Simulation summary

[DFT (r2SCAN)] Rb2NaInH6 (Fm-3m, #225): atomic volume = 15.8 A^3/atom
[DFT (r2SCAN)] ScHfCuZn (F-43m, #216): atomic volume = 17.4 A^3/atom